Relaxed structures from a DFT study of RuH2(PF3)4 adsorbed on Al-terminated RuAl(100) precovered with 13.6 H per nm²

They can include metastable forms and reference structures, such as a clean host or a free molecule. Learned potentials proposed many of the starting structures, and made any amorphous part.

A slab (Al72F12H24P4Ru55), relaxed in rev-vdW-DF2 with the first 72 atoms held:
167
Lattice="12.6974 0 0 0 12.6974 0 0 0 32.5" pbc="T T F"
Al 0 0 6
Al 4.233 0 6
Al 8.465 0 6
Al 2.116 2.116 6
Al 6.349 2.116 6
Al 10.581 2.116 6
Al 0 4.233 6
Al 4.233 4.233 6
Al 8.465 4.233 6
Al 2.116 6.349 6
Al 6.349 6.349 6
Al 10.581 6.349 6
Al 0 8.465 6
Al 4.233 8.465 6
Al 8.465 8.465 6
Al 2.116 10.581 6
Al 6.349 10.581 6
Al 10.581 10.581 6
Ru 2.116 0 7.496
Ru 6.349 0 7.496
Ru 10.581 0 7.496
Ru 0 2.116 7.496
Ru 4.233 2.116 7.496
Ru 8.465 2.116 7.496
Ru 2.116 4.233 7.496
Ru 6.349 4.233 7.496
Ru 10.581 4.233 7.496
Ru 0 6.349 7.496
Ru 4.233 6.349 7.496
Ru 8.465 6.349 7.496
Ru 2.116 8.465 7.496
Ru 6.349 8.465 7.496
Ru 10.581 8.465 7.496
Ru 0 10.581 7.496
Ru 4.233 10.581 7.496
Ru 8.465 10.581 7.496
Al 0 0 8.993
Al 4.233 0 8.993
Al 8.465 0 8.993
Al 2.116 2.116 8.993
Al 6.349 2.116 8.993
Al 10.581 2.116 8.993
Al 0 4.233 8.993
Al 4.233 4.233 8.993
Al 8.465 4.233 8.993
Al 2.116 6.349 8.993
Al 6.349 6.349 8.993
Al 10.581 6.349 8.993
Al 0 8.465 8.993
Al 4.233 8.465 8.993
Al 8.465 8.465 8.993
Al 2.116 10.581 8.993
Al 6.349 10.581 8.993
Al 10.581 10.581 8.993
Ru 2.116 0 10.489
Ru 6.349 0 10.489
Ru 10.581 0 10.489
Ru 0 2.116 10.489
Ru 4.233 2.116 10.489
Ru 8.465 2.116 10.489
Ru 2.116 4.233 10.489
Ru 6.349 4.233 10.489
Ru 10.581 4.233 10.489
Ru 0 6.349 10.489
Ru 4.233 6.349 10.489
Ru 8.465 6.349 10.489
Ru 2.116 8.465 10.489
Ru 6.349 8.465 10.489
Ru 10.581 8.465 10.489
Ru 0 10.581 10.489
Ru 4.233 10.581 10.489
Ru 8.465 10.581 10.489
Al 2.146 2.131 11.925
Al 10.556 2.095 11.923
Al 8.449 4.207 11.928
Al 0.024 4.261 11.948
Al 6.327 6.324 11.918
Al 2.113 6.357 11.936
Al 10.601 6.375 11.925
Al 8.487 8.497 11.939
Al 6.349 10.61 11.938
Al 12.676 12.674 11.931
Al 4.269 0.003 11.97
Al 6.348 2.117 11.976
Al 4.226 4.229 11.981
Al 0.001 8.458 11.992
Al 4.205 8.468 11.967
Al 2.107 10.552 11.96
Al 10.588 10.576 11.979
Al 8.458 12.694 11.98
Ru 12.696 2.143 13.433
Ru 8.462 6.356 13.425
Ru 6.337 8.465 13.434
Ru 2.139 12.675 13.418
Ru 10.61 4.234 13.453
Ru 6.346 0.015 13.568
Ru 4.245 2.124 13.56
Ru 8.455 2.107 13.557
Ru 2.098 4.217 13.567
Ru 6.339 4.229 13.575
Ru 4.242 6.343 13.553
Ru 12.676 6.334 13.573
Ru 2.129 8.492 13.574
Ru 10.572 8.468 13.598
Ru 4.207 10.588 13.554
Ru 8.49 10.586 13.569
Ru 12.693 10.566 13.559
Ru 10.579 12.688 13.567
Al 0.088 0.064 14.674
Al 2.063 2.021 14.694
Al 10.632 2.164 14.685
Al 8.536 4.291 14.68
Al 10.511 6.291 14.725
Al 2.111 6.358 14.674
Al 6.406 6.409 14.711
Al 6.342 10.537 14.689
Al 8.37 8.406 14.784
Al 4.165 0.012 14.967
Al 8.46 0.004 14.983
Al 6.35 2.112 15.007
Al 4.218 4.218 14.983
Al 12.64 4.161 15.004
Al 0.013 8.465 14.984
Al 4.313 8.474 14.956
Al 10.6 10.588 15.001
Al 2.102 10.657 14.992
H 6.319 0.002 15.237
H 10.592 0.013 15.246
H 4.256 2.133 15.232
H 8.478 2.12 15.236
H 6.336 4.236 15.248
H 2.098 4.261 15.244
H 0.021 6.328 15.25
H 4.194 6.335 15.232
H 4.21 10.587 15.224
H 8.491 10.577 15.246
H 12.684 10.559 15.229
H 2.168 8.508 15.251
H 10.559 8.479 15.272
H 4.187 0.018 16.572
H 6.399 2.172 16.608
H 0.003 4.223 16.616
H 4.152 4.259 16.588
H 0.023 8.399 16.586
H 4.396 8.439 16.574
H 10.61 10.604 16.61
H 2.075 10.671 16.594
H 8.482 12.693 16.588
H 8.192 8.351 16.745
F 6.31 10.718 16.864
F 6.246 6.111 17.051
F 10.594 6.49 17.104
H 9.27 9.62 18.203
P 6.749 10.148 18.311
P 6.67 6.725 18.481
P 10.05 7.162 18.456
Ru 8.181 8.418 18.471
F 5.321 10.049 18.927
F 7.191 11.504 18.934
F 11.375 7.803 18.955
F 5.23 6.9 19.067
F 7.036 5.353 19.154
F 10.073 5.855 19.324
P 8.339 8.7 20.694
F 9.466 9.63 21.262
F 7.115 9.312 21.474
F 8.593 7.445 21.61

A slab (Al72F12H24P4Ru55), relaxed in rev-vdW-DF2 with the first 72 atoms held:
167
Lattice="12.6974 0 0 0 12.6974 0 0 0 32.5" pbc="T T F"
Al 0 0 6
Al 4.233 0 6
Al 8.465 0 6
Al 2.116 2.116 6
Al 6.349 2.116 6
Al 10.581 2.116 6
Al 0 4.233 6
Al 4.233 4.233 6
Al 8.465 4.233 6
Al 2.116 6.349 6
Al 6.349 6.349 6
Al 10.581 6.349 6
Al 0 8.465 6
Al 4.233 8.465 6
Al 8.465 8.465 6
Al 2.116 10.581 6
Al 6.349 10.581 6
Al 10.581 10.581 6
Ru 2.116 0 7.496
Ru 6.349 0 7.496
Ru 10.581 0 7.496
Ru 0 2.116 7.496
Ru 4.233 2.116 7.496
Ru 8.465 2.116 7.496
Ru 2.116 4.233 7.496
Ru 6.349 4.233 7.496
Ru 10.581 4.233 7.496
Ru 0 6.349 7.496
Ru 4.233 6.349 7.496
Ru 8.465 6.349 7.496
Ru 2.116 8.465 7.496
Ru 6.349 8.465 7.496
Ru 10.581 8.465 7.496
Ru 0 10.581 7.496
Ru 4.233 10.581 7.496
Ru 8.465 10.581 7.496
Al 0 0 8.993
Al 4.233 0 8.993
Al 8.465 0 8.993
Al 2.116 2.116 8.993
Al 6.349 2.116 8.993
Al 10.581 2.116 8.993
Al 0 4.233 8.993
Al 4.233 4.233 8.993
Al 8.465 4.233 8.993
Al 2.116 6.349 8.993
Al 6.349 6.349 8.993
Al 10.581 6.349 8.993
Al 0 8.465 8.993
Al 4.233 8.465 8.993
Al 8.465 8.465 8.993
Al 2.116 10.581 8.993
Al 6.349 10.581 8.993
Al 10.581 10.581 8.993
Ru 2.116 0 10.489
Ru 6.349 0 10.489
Ru 10.581 0 10.489
Ru 0 2.116 10.489
Ru 4.233 2.116 10.489
Ru 8.465 2.116 10.489
Ru 2.116 4.233 10.489
Ru 6.349 4.233 10.489
Ru 10.581 4.233 10.489
Ru 0 6.349 10.489
Ru 4.233 6.349 10.489
Ru 8.465 6.349 10.489
Ru 2.116 8.465 10.489
Ru 6.349 8.465 10.489
Ru 10.581 8.465 10.489
Ru 0 10.581 10.489
Ru 4.233 10.581 10.489
Ru 8.465 10.581 10.489
Al 2.11 2.123 11.917
Al 10.564 2.095 11.941
Al 0.004 4.226 11.922
Al 4.25 4.256 11.936
Al 2.139 6.366 11.936
Al 10.554 6.373 11.927
Al 4.261 12.671 11.923
Al 12.672 12.682 11.936
Al 8.468 0.002 11.981
Al 6.37 2.122 11.973
Al 8.45 4.228 11.975
Al 6.346 6.347 11.982
Al 0.004 8.483 11.972
Al 4.232 8.462 11.98
Al 8.46 8.469 11.989
Al 2.112 10.56 11.969
Al 6.352 10.577 11.989
Al 10.583 10.584 11.982
Ru 2.12 0.004 13.428
Ru 4.227 2.114 13.437
Ru 10.6 4.233 13.446
Ru 12.693 6.336 13.434
Ru 6.357 0.01 13.542
Ru 0.021 2.149 13.498
Ru 2.085 4.209 13.492
Ru 8.456 6.343 13.543
Ru 6.337 8.458 13.549
Ru 10.589 8.473 13.546
Ru 4.222 10.571 13.544
Ru 8.47 10.589 13.545
Ru 10.578 0.001 13.56
Ru 8.451 2.117 13.568
Ru 6.373 4.227 13.568
Ru 4.235 6.35 13.56
Ru 2.116 8.486 13.558
Ru 0.005 10.56 13.564
Al 0.063 0.045 14.685
Al 4.187 0.044 14.689
Al 2.14 2.083 14.741
Al 10.623 2.176 14.72
Al 4.188 4.173 14.688
Al 2.05 6.31 14.69
Al 10.624 6.304 14.697
Al 12.667 4.27 14.828
Al 8.457 0 14.989
Al 6.276 2.12 14.983
Al 8.556 4.229 14.959
Al 6.353 6.343 14.994
Al 0.009 8.38 14.968
Al 4.225 8.468 14.996
Al 8.457 8.473 14.956
Al 6.348 10.581 14.965
Al 10.588 10.579 14.991
Al 2.111 10.656 14.982
H 10.572 -0.001 15.233
H 8.4 2.104 15.235
H 6.449 4.24 15.236
H 4.227 6.342 15.238
H 8.442 6.362 15.211
H 2.123 8.543 15.227
H 6.339 8.46 15.217
H 10.566 8.491 15.213
H 12.689 10.493 15.232
H 4.239 10.561 15.214
H 8.47 10.588 15.213
H 6.363 12.69 15.212
H 8.482 0.028 16.586
H 6.2 2.116 16.588
H 8.689 4.227 16.569
H 6.326 6.295 16.593
H 0.01 8.277 16.575
H 4.176 8.422 16.593
H 8.476 8.452 16.553
H 6.3 10.63 16.56
H 10.632 10.618 16.59
H 2.116 10.743 16.585
H 12.524 4.451 16.86
F 10.421 6.539 16.942
F 10.586 1.98 17.006
F 1.964 2.131 17.635
F 2.877 4.324 17.816
P 11.092 2.525 18.444
P 10.775 5.962 18.391
P 1.727 3.468 18.451
H 0.593 5.756 18.49
Ru 12.38 4.39 18.562
F 11.685 1.158 18.937
F 9.326 5.707 18.901
F 11.049 7.321 19.096
F 9.707 2.471 19.164
F 2.451 3.055 19.779
P 12.391 4.513 20.813
F 0.83 5.34 21.507
F 12.525 3.186 21.646
F 11.153 5.136 21.556

A slab (Al72F12H24P4Ru55), relaxed in rev-vdW-DF2 with the first 72 atoms held:
167
Lattice="12.6974 0 0 0 12.6974 0 0 0 32.5" pbc="T T F"
Al 0 0 6
Al 4.233 0 6
Al 8.465 0 6
Al 2.116 2.116 6
Al 6.349 2.116 6
Al 10.581 2.116 6
Al 0 4.233 6
Al 4.233 4.233 6
Al 8.465 4.233 6
Al 2.116 6.349 6
Al 6.349 6.349 6
Al 10.581 6.349 6
Al 0 8.465 6
Al 4.233 8.465 6
Al 8.465 8.465 6
Al 2.116 10.581 6
Al 6.349 10.581 6
Al 10.581 10.581 6
Ru 2.116 0 7.496
Ru 6.349 0 7.496
Ru 10.581 0 7.496
Ru 0 2.116 7.496
Ru 4.233 2.116 7.496
Ru 8.465 2.116 7.496
Ru 2.116 4.233 7.496
Ru 6.349 4.233 7.496
Ru 10.581 4.233 7.496
Ru 0 6.349 7.496
Ru 4.233 6.349 7.496
Ru 8.465 6.349 7.496
Ru 2.116 8.465 7.496
Ru 6.349 8.465 7.496
Ru 10.581 8.465 7.496
Ru 0 10.581 7.496
Ru 4.233 10.581 7.496
Ru 8.465 10.581 7.496
Al 0 0 8.993
Al 4.233 0 8.993
Al 8.465 0 8.993
Al 2.116 2.116 8.993
Al 6.349 2.116 8.993
Al 10.581 2.116 8.993
Al 0 4.233 8.993
Al 4.233 4.233 8.993
Al 8.465 4.233 8.993
Al 2.116 6.349 8.993
Al 6.349 6.349 8.993
Al 10.581 6.349 8.993
Al 0 8.465 8.993
Al 4.233 8.465 8.993
Al 8.465 8.465 8.993
Al 2.116 10.581 8.993
Al 6.349 10.581 8.993
Al 10.581 10.581 8.993
Ru 2.116 0 10.489
Ru 6.349 0 10.489
Ru 10.581 0 10.489
Ru 0 2.116 10.489
Ru 4.233 2.116 10.489
Ru 8.465 2.116 10.489
Ru 2.116 4.233 10.489
Ru 6.349 4.233 10.489
Ru 10.581 4.233 10.489
Ru 0 6.349 10.489
Ru 4.233 6.349 10.489
Ru 8.465 6.349 10.489
Ru 2.116 8.465 10.489
Ru 6.349 8.465 10.489
Ru 10.581 8.465 10.489
Ru 0 10.581 10.489
Ru 4.233 10.581 10.489
Ru 8.465 10.581 10.489
Al 4.238 0.014 11.93
Al 10.578 2.105 11.93
Al 0.014 4.238 11.93
Al 8.443 4.209 11.94
Al 4.209 8.443 11.94
Al 2.105 10.578 11.93
Al 2.127 2.127 11.957
Al 6.338 2.117 11.972
Al 4.237 4.237 11.973
Al 2.117 6.338 11.972
Al 6.336 6.336 11.954
Al 10.614 6.375 11.955
Al 8.489 8.489 11.96
Al 12.689 8.476 11.977
Al 6.375 10.614 11.955
Al 10.565 10.565 11.994
Al 8.476 12.689 11.977
Al 12.684 12.684 11.96
Ru 8.495 6.336 13.438
Ru 6.336 8.495 13.439
Ru 2.092 0.026 13.519
Ru 6.382 0.005 13.53
Ru 0.026 2.092 13.519
Ru 4.229 2.124 13.538
Ru 8.436 2.121 13.527
Ru 2.124 4.229 13.539
Ru 6.348 4.242 13.544
Ru 10.565 4.263 13.476
Ru 4.242 6.348 13.545
Ru 0.005 6.382 13.53
Ru 2.121 8.436 13.527
Ru 4.264 10.564 13.477
Ru 12.69 10.581 13.537
Ru 10.581 12.69 13.537
Ru 10.572 8.445 13.587
Ru 8.445 10.572 13.588
Al 10.574 2.174 14.664
Al 12.644 4.244 14.667
Al 2.174 10.574 14.664
Al 4.244 12.644 14.667
Al 8.492 4.265 14.833
Al 6.422 6.421 14.779
Al 8.393 8.392 14.811
Al 4.265 8.492 14.834
Al 2.13 2.13 14.981
Al 6.332 2.122 14.972
Al 4.239 4.238 14.979
Al 2.122 6.332 14.972
Al 10.548 6.285 15.002
Al 12.693 8.474 15.006
Al 6.285 10.548 15.003
Al 10.573 10.573 14.99
Al 8.474 12.693 15.006
Al 12.68 12.68 14.98
H 2.087 0.03 15.199
H 10.598 0.03 15.208
H 6.402 0.091 15.186
H 0.031 2.087 15.2
H 4.226 2.089 15.213
H 8.411 2.106 15.194
H 2.089 4.225 15.213
H 6.287 4.244 15.203
H 4.245 6.288 15.204
H 0.091 6.402 15.187
H 2.107 8.411 15.195
H 10.568 8.508 15.246
H 0.03 10.598 15.208
H 8.507 10.567 15.247
H 0.008 0.008 16.576
H 8.642 0.182 16.578
H 2.113 2.113 16.578
H 6.28 2.073 16.564
H 4.261 4.261 16.574
H 2.073 6.279 16.564
H 6.327 6.324 16.567
F 11.085 6.636 16.64
H 8.295 8.29 16.604
H 0.182 8.641 16.579
H 10.567 10.566 16.586
F 6.633 11.09 16.641
F 8.13 4.115 16.695
F 4.119 8.131 16.696
P 8.936 5.721 17.153
P 5.726 8.935 17.154
Ru 7.282 7.28 17.648
F 9.682 5.013 18.378
F 5.018 9.679 18.38
F 6.188 4.502 18.98
F 4.507 6.19 18.991
P 6.065 6.06 19.061
F 8.384 10.019 19.078
F 10.011 8.284 19.18
P 8.456 8.459 19.165
F 6.255 6.239 20.607
F 8.171 8.281 20.695

A slab (Al72F12H24P4Ru55), relaxed in rev-vdW-DF2 with the first 72 atoms held:
167
Lattice="12.6974 0 0 0 12.6974 0 0 0 32.5" pbc="T T F"
Al 0 0 6
Al 4.233 0 6
Al 8.465 0 6
Al 2.116 2.116 6
Al 6.349 2.116 6
Al 10.581 2.116 6
Al 0 4.233 6
Al 4.233 4.233 6
Al 8.465 4.233 6
Al 2.116 6.349 6
Al 6.349 6.349 6
Al 10.581 6.349 6
Al 0 8.465 6
Al 4.233 8.465 6
Al 8.465 8.465 6
Al 2.116 10.581 6
Al 6.349 10.581 6
Al 10.581 10.581 6
Ru 2.116 0 7.496
Ru 6.349 0 7.496
Ru 10.581 0 7.496
Ru 0 2.116 7.496
Ru 4.233 2.116 7.496
Ru 8.465 2.116 7.496
Ru 2.116 4.233 7.496
Ru 6.349 4.233 7.496
Ru 10.581 4.233 7.496
Ru 0 6.349 7.496
Ru 4.233 6.349 7.496
Ru 8.465 6.349 7.496
Ru 2.116 8.465 7.496
Ru 6.349 8.465 7.496
Ru 10.581 8.465 7.496
Ru 0 10.581 7.496
Ru 4.233 10.581 7.496
Ru 8.465 10.581 7.496
Al 0 0 8.993
Al 4.233 0 8.993
Al 8.465 0 8.993
Al 2.116 2.116 8.993
Al 6.349 2.116 8.993
Al 10.581 2.116 8.993
Al 0 4.233 8.993
Al 4.233 4.233 8.993
Al 8.465 4.233 8.993
Al 2.116 6.349 8.993
Al 6.349 6.349 8.993
Al 10.581 6.349 8.993
Al 0 8.465 8.993
Al 4.233 8.465 8.993
Al 8.465 8.465 8.993
Al 2.116 10.581 8.993
Al 6.349 10.581 8.993
Al 10.581 10.581 8.993
Ru 2.116 0 10.489
Ru 6.349 0 10.489
Ru 10.581 0 10.489
Ru 0 2.116 10.489
Ru 4.233 2.116 10.489
Ru 8.465 2.116 10.489
Ru 2.116 4.233 10.489
Ru 6.349 4.233 10.489
Ru 10.581 4.233 10.489
Ru 0 6.349 10.489
Ru 4.233 6.349 10.489
Ru 8.465 6.349 10.489
Ru 2.116 8.465 10.489
Ru 6.349 8.465 10.489
Ru 10.581 8.465 10.489
Ru 0 10.581 10.489
Ru 4.233 10.581 10.489
Ru 8.465 10.581 10.489
Al 2.146 2.131 11.925
Al 10.556 2.095 11.923
Al 8.449 4.207 11.928
Al 0.024 4.261 11.948
Al 6.327 6.324 11.918
Al 2.113 6.357 11.936
Al 10.601 6.375 11.925
Al 8.487 8.497 11.939
Al 6.349 10.61 11.938
Al 12.676 12.675 11.931
Al 4.269 0.003 11.97
Al 6.348 2.117 11.976
Al 4.226 4.229 11.981
Al 0.001 8.458 11.992
Al 4.205 8.468 11.967
Al 2.107 10.553 11.96
Al 10.588 10.576 11.979
Al 8.458 12.694 11.98
Ru 12.696 2.143 13.433
Ru 8.462 6.357 13.425
Ru 6.337 8.465 13.434
Ru 2.139 12.675 13.418
Ru 10.61 4.234 13.453
Ru 6.346 0.015 13.568
Ru 4.245 2.124 13.56
Ru 8.455 2.108 13.557
Ru 2.098 4.217 13.567
Ru 6.339 4.229 13.575
Ru 4.242 6.343 13.553
Ru 12.676 6.334 13.573
Ru 2.129 8.492 13.574
Ru 10.572 8.468 13.598
Ru 4.207 10.588 13.554
Ru 8.49 10.586 13.569
Ru 12.693 10.567 13.559
Ru 10.579 12.688 13.567
Al 0.088 0.064 14.673
Al 2.063 2.021 14.694
Al 10.632 2.165 14.685
Al 8.536 4.291 14.68
Al 10.511 6.291 14.725
Al 2.111 6.358 14.674
Al 6.406 6.409 14.711
Al 6.342 10.537 14.689
Al 8.37 8.407 14.784
Al 4.165 0.012 14.966
Al 8.46 0.005 14.983
Al 6.35 2.113 15.007
Al 4.218 4.219 14.983
Al 12.64 4.162 15.004
Al 0.013 8.466 14.984
Al 4.313 8.475 14.956
Al 10.6 10.589 15.001
Al 2.102 10.657 14.992
H 6.319 0.003 15.236
H 10.592 0.014 15.246
H 4.256 2.133 15.232
H 8.479 2.12 15.236
H 6.336 4.237 15.248
H 2.098 4.261 15.244
H 0.021 6.329 15.25
H 4.194 6.335 15.232
H 4.209 10.588 15.223
H 8.491 10.578 15.246
H 12.684 10.559 15.229
H 2.168 8.508 15.251
H 10.559 8.479 15.272
H 4.187 0.019 16.572
H 6.399 2.172 16.608
H 0.003 4.223 16.616
H 4.153 4.26 16.588
H 0.023 8.4 16.586
H 4.396 8.44 16.574
H 10.61 10.604 16.61
H 2.075 10.672 16.594
H 8.482 12.693 16.588
H 8.188 8.35 16.744
F 6.308 10.722 16.86
F 6.246 6.114 17.059
F 10.594 6.497 17.106
H 9.27 9.626 18.193
P 6.748 10.155 18.307
P 6.669 6.732 18.487
P 10.049 7.17 18.457
Ru 8.181 8.426 18.47
F 5.32 10.056 18.924
F 7.189 11.511 18.93
F 11.374 7.812 18.956
F 5.229 6.909 19.071
F 7.035 5.363 19.165
F 10.073 5.863 19.326
P 8.342 8.723 20.691
F 9.43 9.705 21.246
F 7.098 9.285 21.476
F 8.658 7.485 21.61

A slab (Al72F12H24P4Ru55), relaxed in rev-vdW-DF2 with the first 72 atoms held:
167
Lattice="12.6974 0 0 0 12.6974 0 0 0 32.5" pbc="T T F"
Al 0 0 6
Al 4.233 0 6
Al 8.465 0 6
Al 2.116 2.116 6
Al 6.349 2.116 6
Al 10.581 2.116 6
Al 0 4.233 6
Al 4.233 4.233 6
Al 8.465 4.233 6
Al 2.116 6.349 6
Al 6.349 6.349 6
Al 10.581 6.349 6
Al 0 8.465 6
Al 4.233 8.465 6
Al 8.465 8.465 6
Al 2.116 10.581 6
Al 6.349 10.581 6
Al 10.581 10.581 6
Ru 2.116 0 7.496
Ru 6.349 0 7.496
Ru 10.581 0 7.496
Ru 0 2.116 7.496
Ru 4.233 2.116 7.496
Ru 8.465 2.116 7.496
Ru 2.116 4.233 7.496
Ru 6.349 4.233 7.496
Ru 10.581 4.233 7.496
Ru 0 6.349 7.496
Ru 4.233 6.349 7.496
Ru 8.465 6.349 7.496
Ru 2.116 8.465 7.496
Ru 6.349 8.465 7.496
Ru 10.581 8.465 7.496
Ru 0 10.581 7.496
Ru 4.233 10.581 7.496
Ru 8.465 10.581 7.496
Al 0 0 8.993
Al 4.233 0 8.993
Al 8.465 0 8.993
Al 2.116 2.116 8.993
Al 6.349 2.116 8.993
Al 10.581 2.116 8.993
Al 0 4.233 8.993
Al 4.233 4.233 8.993
Al 8.465 4.233 8.993
Al 2.116 6.349 8.993
Al 6.349 6.349 8.993
Al 10.581 6.349 8.993
Al 0 8.465 8.993
Al 4.233 8.465 8.993
Al 8.465 8.465 8.993
Al 2.116 10.581 8.993
Al 6.349 10.581 8.993
Al 10.581 10.581 8.993
Ru 2.116 0 10.489
Ru 6.349 0 10.489
Ru 10.581 0 10.489
Ru 0 2.116 10.489
Ru 4.233 2.116 10.489
Ru 8.465 2.116 10.489
Ru 2.116 4.233 10.489
Ru 6.349 4.233 10.489
Ru 10.581 4.233 10.489
Ru 0 6.349 10.489
Ru 4.233 6.349 10.489
Ru 8.465 6.349 10.489
Ru 2.116 8.465 10.489
Ru 6.349 8.465 10.489
Ru 10.581 8.465 10.489
Ru 0 10.581 10.489
Ru 4.233 10.581 10.489
Ru 8.465 10.581 10.489
Al 2.143 2.132 11.925
Al 10.556 2.091 11.926
Al 8.451 4.205 11.928
Al 0.025 4.259 11.948
Al 6.326 6.326 11.924
Al 2.117 6.357 11.938
Al 10.599 6.372 11.922
Al 8.482 8.494 11.926
Al 6.346 10.605 11.933
Al 12.674 12.674 11.935
Al 4.268 0 11.968
Al 8.459 0.003 11.979
Al 6.35 2.118 11.977
Al 4.228 4.233 11.982
Al 0.005 8.459 11.988
Al 4.204 8.468 11.969
Al 2.103 10.554 11.96
Al 10.591 10.58 11.976
Ru 12.696 2.144 13.437
Ru 10.609 4.229 13.447
Ru 8.457 6.351 13.432
Ru 2.138 12.676 13.42
Ru 4.244 2.118 13.549
Ru 6.327 8.46 13.45
Ru 4.198 10.588 13.549
Ru 6.344 0.01 13.568
Ru 8.454 2.107 13.57
Ru 2.1 4.218 13.574
Ru 6.352 4.235 13.575
Ru 12.682 6.332 13.563
Ru 4.248 6.352 13.565
Ru 2.122 8.492 13.571
Ru 10.587 8.469 13.579
Ru 8.494 10.598 13.553
Ru 12.689 10.565 13.565
Ru 10.575 12.687 13.577
Al 0.086 0.062 14.677
Al 2.064 2.021 14.696
Al 10.635 2.163 14.692
Al 8.545 4.285 14.689
Al 10.516 6.287 14.709
Al 2.112 6.363 14.679
Al 8.392 8.421 14.687
Al 6.339 10.533 14.667
Al 6.406 6.407 14.763
Al 4.229 4.216 14.938
Al 4.164 0.009 14.975
Al 8.454 0.005 15.004
Al 6.339 2.106 14.993
Al 12.637 4.166 15.008
Al 0.012 8.458 15
Al 4.29 8.487 14.984
Al 10.595 10.581 15.012
Al 2.096 10.658 14.996
H 4.246 2.13 15.221
H 6.35 4.223 15.244
H 0.026 6.324 15.241
H 4.195 6.335 15.242
H 2.148 8.513 15.247
H 4.2 10.59 15.222
H 8.48 10.59 15.233
H 12.677 10.551 15.235
H 6.316 12.667 15.243
H 10.588 0.004 15.256
H 8.465 2.131 15.251
H 2.11 4.265 15.254
H 10.572 8.453 15.257
H 4.235 4.23 16.533
H 4.197 0.025 16.58
H 8.453 -0.001 16.606
H 6.356 2.159 16.596
H 12.689 4.235 16.618
H 0.008 8.361 16.599
H 4.296 8.458 16.59
H 10.577 10.571 16.613
H 2.062 10.683 16.595
F 6.292 6.265 16.944
F 7.994 4.691 17.469
F 3.107 6.014 18.118
H 5.686 3.292 18.259
P 6.866 5.466 18.277
F 2.495 3.716 18.443
F 7.781 6.651 18.764
P 3.446 4.8 19.064
Ru 5.607 4.261 19.593
F 6.273 1.11 19.895
F 3.919 1.445 19.914
H 7.138 3.763 19.951
P 5.234 2.19 20.329
F 2.518 5.218 20.273
P 5.648 5.482 21.512
F 5.158 6.98 21.498
F 5.214 1.883 21.872
F 7.034 5.707 22.222
F 4.828 4.986 22.761
